First-principles data

## MnCuNi2Al4 in P4/mmm
HISS results
density of states within about 0.2 eV of the Fermi level: 0.252 states/eV per atom
spin polarisation near the Fermi level: -19.70 %
largest spin moment on one atom: 3.715 μB

## monoclinic SrCaIrGaO$_{6}$ in Cm
DFT (r2SCAN) results
remark: doubtful: two programs disagree under PBEsol
density of states within about 0.2 eV of the Fermi level: 0.355 states/eV per atom
spin polarisation near the Fermi level: -98.04 %